Compound & System & Theory & Remark & Result \\
\hline
hydroxylated α-cristobalite SiO$_{2}$(101) (single silanols, 4.9 OH/nm²) & band of the Si-O stretch of OH bonded to Si (mixed with the bend of OH bonded to Si; motion of the slab's own bonds; the lower in wavenumber of 2 such; 2 modes per cell) at the reacting site before the step O-MoCl4* + BEt3 → O-MoEtCl3* + BEt2Cl (earlier: MoCl5 binds at O-H and loses Cl as HCl), computational cell 1.6 nm² in area & PBEsol & - & mean length of the bonds involved in the stretch 1.637 angstrom \\
clean (0001) surface of ruthenium & band of the symmetric Ru-O stretch of O bonded to C and three Ru (mixed with the motion of the slab's own bonds; skeletal bend at Ru bonded to O and 9 Ru; one mode per cell) at the reacting site before the step OMe* → H2C=O* + H* (earlier: OMe is adsorbed alone), computational cell 1.0 nm² in area & r2SCAN+rVV10 & - & mean length of the bonds involved in the stretch 2.148 angstrom; longitudinal Cartesian force constant between the bonded atoms 5.2 eV/Å²; participation of the named motion in the band 59 % \\
otherwise H-covered Si(001)-2×1 & band of the antisymmetric Ge-H stretch of GeH3 bonded to Sn (2 modes per cell) at the reacting site after the step Ge2H6(g) → GeH3* + GeH3* (at the two atoms of one dimer (bare Si and bare Sn)), 2.4 nm² cell & PBEsol & the product may have lower forms & mean length of the bonds involved in the stretch 1.535 angstrom \\